Simulation summary

BaSr2CrF8 (110) (P-1, no. 2), 10.6 Å thick film by r²SCAN+rVV10 → electron affinity 2.01 eV
ZrSn2S6 (P-31m, no. 162), 2D form, layer count 1 by mTASK → electron affinity 5.34 eV